Computed values

Within DFT (PBE), the (10-10) facet of Hf2ZrC3 [P-3m1] (thickness t = 11.4 Å) is found to have a surface energy σ of 3.83 J/m^2.
CdZnSb3I [Cc] was studied in DFT-LDA, where its a-axis lattice constant equals 8.526 Å, its b equals 9.999 Å, its c-axis lattice parameter equals 8.471 Å, its mass per unit volume equals 6.284 g cm⁻³, its average nearest-neighbor distance ⟨dNN⟩ equals 2.670 Å and its β (conventional cell) equals 101.3 °.
Within PBE+D3(BJ), a sheet of WMoS2Se2 [Pm] (layer count 2) is found to have a mh* (harmonic average over directions) of 1.177 m_0.
Within DFT (PBEsol), a neutral Sn vacancy in rutile SnO2 [P42/mnm] (24-atom cell) is found to have a mean radial shift ⟨Δr⟩ of the defect's first neighbours (negative if inward) of 0.085 Å and a largest displacement of a host atom of 0.099 Å.